Simulation summary

With DFT-HSE06, we obtain for LiHfCoGe (F-43m) a volume of 13.1 Å³/atom.